Calculated properties

At the r2SCAN+rVV10 level, a free-standing (100) film of 6 cation layers cut from cubic (fluorite, Fm-3m) CeO2 (with 2 H2O taken up on each face per 29 Å² cell) (remark: not checked against measurements) shows an energy relative to the bulk cubic (fluorite, Fm-3m) phase and free H2O at 0 K of 0.7 meV per cation.